Computed values

rev-vdW-DF2 predicts that Al3Ni2(10-12) surface [P-3m1] (outer planes as cut: Al/AlNi/AlNi/Al at depths of 0.0/0.7/1.3/2.0 Å, axes: 4.0 × 4.0 × 4.9 Å) (remark: not checked against measurements) has a work function of 4.40 eV.

LDA predicts that wz-AlN with a cation-site In concentration of 33.3% ((0001) thin film under +2% biaxial strain, one quasirandom Al32In16N48 supercell) (remark: not checked against measurements) has a unit-cell dimension a of 3.284 angstrom and a lattice constant c of 5.126 angstrom.

rev-vdW-DF2 predicts that an ordered monolayer of the amine C12H27N (R-NH2 → RNH2*, R = dodecyl) on bare TiN(100) (3.74 molecules per nm², 1 per cell) (remark: this kind of calculation missed its lab check; such tilts were far too large) has a chain tilt with respect to the substrate normal of 54 °.

optB88-vdW//rev-vdW-DF2 predicts that the reaction Rh(acac)3* → Rh(acac)2* + acac* on Si-terminated MnP-type RhSi(011) (axes b < a < c) (acac: acetylacetonate) (remark: this method puts whole depositions too far uphill) has a reaction energy with each species adsorbed separately of -3.25 eV.

r2SCAN with semicore states gives a Zn atom (bonded to 4 O at 1.87 to 2.19 Å) (the higher in coupling of 2 such) in amorphous InGaZnO4 (defect-free, melt-quenched sample 2) (remark: such values missed their lab check; a learned potential made the glass) a ⁶⁷Zn quadrupolar coupling constant C_Q of 34.2 MHz.

LAK on r2SCAN geometries gives the nearest metal to an H on metal at an O vacancy holding one H (charge -1; with two electrons trapped on metals) in amorphous In-Ga-Zn-O (In:Ga:Zn = 1:3:6) (remark: such values missed their lab check; a learned potential made the glass; some sites may ionize in a larger cell; some sites include a lasting rearrangement of the glass; most sites are probably less stable than at charge +1) an absolute ⁶⁷Zn C_Q (mean of 4 sites where that metal is Zn) of 17.2 MHz, a ⁶⁷Zn NMR quadrupolar coupling magnitude abs(C_Q), lowest of 4 Zn sites of 14.2 MHz, a max abs(C_Q) of ⁶⁷Zn over 4 sites where the atom is Zn of 18.9 MHz and a 1σ variation over 4 Zn sites in the unsigned ⁶⁷Zn NMR quadrupolar coupling C_Q of 2.1 MHz.

HSE06 predicts that H_i defect in amorphous In-Sn-Zn oxide, cation ratio In:Sn:Zn = 3:1:2 (realization no. 1 of the 145-atom cell) (remark: a learned potential made the glass; the activation energy is too high, to judge by measurements) has a migration energy for long-range transport measured from the global-minimum site, charge state +1 of 1.25 eV.

r2SCAN+rVV10 predicts that the etch step (*O)3Si(CH3) + H2O(g) → (*O)3Si(OH) + CH4(g) (H2O replacing CH3) on α-cristobalite SiO2(101) with 4.9 Si-CH3 per nm² (cell area 1.63 nm²) (remark: this method missed its lab check on barriers) has an intrinsic activation barrier (referenced to the adsorbed reactants) of 2.30 eV, a saddle-point energy relative to the separated-reactant asymptote of 1.90 eV, a reverse activation barrier with respect to the adsorbed final state of 3.20 eV and a ΔE_overall (maximum of later-state minus earlier-state energy, incl. desorption) of 2.30 eV.

transition-state theory on HSE06-D3(BJ)//r2SCAN+rVV10 gives the reaction SiH4(g) + H* → SiH3* + H2(g) (exchange with a surface group; the molecule's Si atom gives one of its own H atoms to the leaving group, and takes the surface's) at a surface Si atom on H-terminated Si(001)-(2×1) with one subsurface P atom directly below the reaction site (2.36 nm² supercell) (remark: not checked against measurements; its electronic state is in doubt) a log10 of the rate in s⁻¹ per unoccupied site for gas-phase reactant at 1 Torr crossing the barrier at 400 °C of -10.7, a log10 of the rate in s⁻¹ per unoccupied site for gas-phase reactant at 1 Torr crossing the barrier at 600 °C of -6.9, a log10 of the rate in s⁻¹ per unoccupied site for gas-phase reactant at 1 Torr crossing the barrier at 800 °C of -4.4, a log10 of the rate in s⁻¹ per unoccupied site for gas-phase reactant at 1 Torr crossing the barrier at 1000 °C of -2.6, a lg(k/s⁻¹), adsorbed state → TS, at 400 °C of -3.8 and a lg(k/s⁻¹), adsorbed state → TS, at 600 °C of 0.4.

PW6B95-D3(BJ)//ωB97X-D3(BJ) gives the reactant complex of the gas-phase protolysis TiCpCl3 + HCOOH → Ti(HCOO)CpCl2 + HCl (singlet spin state) (remark: not checked against measurements) an enthalpy relative to the separated reactants at 298 K of -29.7 kJ mol⁻¹.

r2SCAN+rVV10 gives the etch step (*Si)SiF3 + H2O(g) → *SiH + SiF3(OH)(g) (H2O breaking the last Si-Si back bond; once the site has reacted with 2 HF) on Si(110), with one H on each top Si atom (1.25 nm² cell) (remark: this method missed its lab check on barriers) an intrinsic activation barrier (referenced to the adsorbed reactants) of 1.05 eV and a saddle-point energy relative to the separated-reactant asymptote of 0.89 eV.

PBE0-D3(BJ)/SMD//B3LYP-D4 gives the aqueous cleavage of the Si-Si bond of Si(SiH3)(CH3)(OH)-SiH3 (a cluster model of silicon with carbon) by OH⁻ (associative attack at 1 molar etchant, with 3 more water molecules included explicitly) (remark: this method missed its lab check; the change with temperature is unreliable; B3LYP-D4 and ωB97M-V disagree, so the saddle may be misplaced) a log10 of the pseudo-first-order Eyring rate constant per bond in s⁻¹ at 80 °C and 1 mol/L etchant of 3.2.

scalar-relativistic CCSD(T) gives an isolated neutral Hg–Hg atom pair (most stable electronic state found, E = 0 for the dissociated atoms) (remark: not checked against measurements) a pair interaction energy at an interatomic distance of 1.4 Å of 76.51 eV, a pair interaction energy at an interatomic distance of 1.5 Å of 51.13 eV, a pair interaction energy at an interatomic distance of 1.6 Å of 33.96 eV, a pair interaction energy at an interatomic distance of 1.8 Å of 14.84 eV, a pair interaction energy at an interatomic distance of 2 Å of 6.469 eV and a pair interaction energy at an interatomic distance of 2.2 Å of 2.820 eV.

r2SCAN+rVV10//rev-vdW-DF2 predicts that HCl(ads) → Cl(ads) + H(ads) on Mo(110) with 8.9 Cl atoms per nm² preadsorbed (supercell area of 1.12 nm²) (remark: not checked against measurements; the layer rearranges into a higher form than its reference, and a lower one may exist) has a reaction energy with each species adsorbed separately of -0.94 eV.

HSE06-D3(BJ)//r2SCAN+rVV10 predicts that the reaction Mg(NH2)* + Cl* → Mg vacancy + MgCl(NH2)(g) at a top Mg atom (originally bonded to 5 Cl) on MgCl2(10-14) (1.56 nm² cell) (remark: not checked against measurements) has an etch product desorption energy of 3.97 eV.

HSE06 predicts that a Nb-for-Mg substitution in MgO (chemical potentials referenced to the elemental phases) (remark: a hybrid suits this metal reservoir poorly; not checked against measurements) has a formation energy with the Fermi level at midgap of 2.33 eV, a favoured charge state with the Fermi energy at the middle of the band gap of 2 e, a formation energy at the VBM for charge state +3 of -6.84 eV, a formation energy at the VBM for charge state +2 of -4.21 eV, a formation energy at the VBM for charge state +1 of -0.58 eV and a formation energy at the VBM for charge state 0 of 4.06 eV.

HSE06 (partly with r2SCAN force constants) + T-matrix and Boltzmann transport predicts that a Be-for-Hf substitution in monoclinic HfO2 (charge state -2, off-site Be (interstitial–vacancy-like), free-carrier scattering neglected, defect concentration 1×10²⁰ cm⁻³) (remark: the same calculation in r2SCAN missed its lab check on dopants that give free carriers; the defect's scattering is probably a little low; the host's anharmonic force constants fit less well than usual) has an average inverse phonon lifetime due to defects at 1.5 THz of 12 ns⁻¹, an average inverse phonon lifetime due to defects at 2 THz of 37 ns⁻¹, an average inverse phonon lifetime due to defects at 3 THz of 74 ns⁻¹, an average inverse phonon lifetime due to defects at 4 THz of 82 ns⁻¹, an average inverse phonon lifetime due to defects at 6 THz of 100 ns⁻¹ and an average inverse phonon lifetime due to defects at 8 THz of 95 ns⁻¹.

transition-state theory on rev-vdW-DF2//r2SCAN+rVV10 (no better than guessing on published processes) predicts that the initial uptake of MoCl5 after the inhibitor aniline (100 Pa; a full layer wherever it stays) on bare Mo(110) versus bare amorphous HfO2 (precursor partial pressure 10 Pa) (remark: this method missed its lab check on sticking probabilities; first steps on ideal surfaces, not a film's selectivity; one patch of a glass that a learned potential made; the limits are for a further step that takes 1 s or no time; this approach missed its lab check on selectivity; uptake on bare HfO2 may be too high) has a lower limit of log10 of the uptake rate on Mo(110) over that on bare HfO2 (250 °C) of -2.9 and a upper limit of log10 of the uptake rate on Mo(110) over that on bare HfO2 (250 °C) of 0.0.

r²SCAN gives He interstitial at the (111) CTB in SiC [F-43m] (rotational twin, charge state 0) (remark: not checked against measurements) a minimum segregation energy over the fault sites (E_seg < 0 when bound) of -0.569 eV.

PBEsol gives (Mg, Hf)-codoped w-AlN with Mg on 16.7% and Hf on 16.7% of cation sites ((0001) film, εxx = εyy = 0%, single SQS cell (Al32Mg8Hf8N48), single ferroelectric domain) (remark: not checked against measurements) an elastic constant C11 of 292 GPa, an elastic constant C12 of 136 GPa, an elastic constant C13 of 120 GPa, an elastic constant C33 of 209 GPa and an elastic constant C44 of 92 GPa.

transition-state theory with Eckart tunneling on PBE0-D3(BJ)//ωB97X-D3(BJ) predicts that the gas-phase abstraction Ru(cymene)(tmm) + H → Ru(cyclo[C(CH(CH3)2)CHCHC(CH2)CHCH])(tmm) + H2 (cymene: p-cymene, tmm: trimethylenemethane) (remark: not checked against measurements) has a log10(k∞/cm³ molecule⁻¹ s⁻¹) at 100 °C of -12.6, a log10(k∞/cm³ molecule⁻¹ s⁻¹) at 200 °C of -12.3, a log10(k∞/cm³ molecule⁻¹ s⁻¹) at 300 °C of -12.1 and a log10(k∞/cm³ molecule⁻¹ s⁻¹) at 400 °C of -11.9.

LDA on r2SCAN+rVV10 geometries gives a slab model of the monoclinic HfO2 (-111) surface (P21/c, free-standing, 6 cation layers) (bare, doped with 1 Ce for Hf per 44 Å² cell, dopants in the middle layers) (remark: not checked against measurements) a solution energy (taking up fluorite CeO2 and giving off monoclinic HfO2) of 0.891 eV per Ce and an absolute change in vacuum-level offset upon doping of 0.04 eV.

ωB97X-D3(BJ) predicts that gaseous Rh(Me-amd)(cod)⁺ (doublet, cation of: (1,5-cyclooctadiene)(N,N'-dimethylacetamidinato)rhodium) has a shortest distance from the central rhodium atom to a ligand nitrogen atom of 2.002 angstrom, a longest centre–ligand distance r_max(Rh–N) of 2.007 angstrom, a shortest distance from the central rhodium atom to a ligand carbon atom of 2.206 angstrom, a longest centre–ligand distance r_max(Rh–C) of 2.213 angstrom, an angle N-Rh-N of 65 ° and a N-Rh-cod angle of 147 degrees.

DD-PBE0 on HSE06 geometries gives the N self-interstitial in AlN (charge +2, spin 1/2, about C1 symmetry, nucleus: Al with 4 N at 1.82 to 1.93 Å, 1.93 Å from the atom with the most spin) an aluminum-27 nuclear quadrupole coupling eQV_zz/h of 21.2 MHz and a Voronoi spin population of the atom of 0.009 electrons.

PBE0-D3(BJ) gives the gas-phase reaction WO2F2 + H2 → WO2HF + HF (remark: not checked against measurements) an enthalpy of activation, ΔH‡, at T = 298 K for a single step, with separated reactants as the zero of enthalpy of 129.8 kJ mol⁻¹ and a ΔS‡ (298 K, 1 bar), one step, relative to separated reactants of -114 J/(mol K).

RPBE gives adsorbed H2O on bare Re(0001) (non-dissociative adsorption, θ = 0.95 nm⁻²) a d_min(O_ads-Re_surf) of 2.46 angstrom.

HSE06 on r2SCAN geometries predicts that a metal with a share of the trapped electrons at interstitial H (charge -1; with two electrons trapped on metals) in amorphous In-Ga-O with In:Ga = 1:5 (remark: such values missed their lab check, which had only other elements; a learned potential made the glass; some sites include a lasting rearrangement of the glass; most sites are probably less stable than at charge +1) has a ¹¹⁵In NMR quadrupolar coupling magnitude abs(C_Q), averaged over 8 In sites of 355 MHz, a smallest ¹¹⁵In NMR quadrupolar coupling magnitude C_Q among 8 sites where the atom in question is indium of 237 MHz, a ¹¹⁵In nuclear quadrupole coupling constant C_Q (absolute value, maximum over 8 indium sites) of 424 MHz and a variability (1 SD) in the magnitude of the ¹¹⁵In QCC (C_Q) across 8 In-occupied sites of 61 MHz.

r2SCAN+rVV10 predicts that Al-Ta co-doped m-HfO2 (P21/c), 12.5 cat% Al and 12.5 cat% Ta (cell and ions relaxed to zero stress, single Hf24Al4Ta4O64 SQS cell) (remark: not checked against measurements) has a bulk modulus (Voigt–Reuss–Hill average) of 217 GPa and a shear modulus (Voigt–Reuss–Hill average) of 97 GPa.

RPBE on r2SCAN geometries gives Mg diffusion by exchange with a vacancy in AlRu [Pm-3m] (at an Al lattice site with a paired Al vacancy, rich limits bounded by the pure elements or by spontaneously forming vacancies, no competing compounds included) (remark: the same calculation in r2SCAN missed its lab check; a structure wasn't relaxed in its final electronic state; an upper bound; the vacancy wasn't relaxed in its final electronic state; diffusion in real samples may be far faster) an activation energy for diffusion including vacancy formation in the ruthenium-rich limit of 5.13 eV and an activation energy for diffusion including vacancy formation in the aluminum-rich limit of 6.40 eV.

PBEsol predicts that tetragonal HfO2 in P42/nmc with non-compensating O vacancies at 3.12% of the O sites (Hf32O62 supercell, cell shape and volume relaxed to zero stress) (remark: the same calculation in r2SCAN+rVV10 missed its lab check; functionals disagree widely) has a tr(ε^S)/3 (static, relative) of 80.2, a smallest principal value of εr^S (static) of 18.6, an intermediate principal component of the static permittivity tensor (clamped) of 107.0 and a highest principal static relative permittivity at constant strain of 115.1.

r²SCAN predicts that an O atom (bonded to 5 In; to 4 In without the defect; 2.43 Å from the defect) at an O vacancy (charge +2; the missing O was bonded to 3 In; nearest metals In at 1.7 Å, In at 2.3 Å, In at 2.4 Å, In at 3.1 Å and In at 3.3 Å) in amorphous In-Ga-Zn-O (In:Ga:Zn = 10:1:1) (remark: such values missed their lab check; a learned potential made the glass; includes a lasting rearrangement of the glass) has a C_Q(¹⁷O) of -1.43 MHz and a quadrupolar asymmetry parameter ηQ of 0.76.

r2SCAN+rVV10 predicts that tetragonal (P42/nmc) ZrO2 with Cd on 6.25% of the cation sites and compensating vacancies on 3.12% of the O sites (stress-free, one quasi-random Zr30Cd2O62 cell) has an effective CN of Cd of 6.4, a mean bond length of cadmium atoms of 2.321 angstrom, an effective CN of Zr of 6.7, a mean bond length of zirconium atoms of 2.152 angstrom, an effective CN of O of 3.4 and a mean bond length of oxygen atoms of 2.157 angstrom.